First-principles data

PBE0@PBE run on ZrSiC2 [P6_3mc, No. 186] finished: calculated E_gap = 2.2 eV
DFT-LDA run on NbWMo2S8 (niobium tungsten molybdenum sulfide) [Cm, No. 8], +2.4% strain applied along the [010] axis finished: calculated E_gap = 0.0 eV
optB88-vdW run on MgZnO2 (magnesium zinc oxide) [P-4m2, No. 115], under biaxial strain of +2.4% in the (001) plane finished: calculated E_gap = 2.0 eV; vs experiment: Mg0.5Zn0.5O (alloy): band gap = 4.5 eV (film, metastable solid solution)
GFN1-xTB (tight binding) run on NbW3S7Se [Cm, No. 8], +2% strain applied along the [100] axis finished: calculated E_gap = 0.0 eV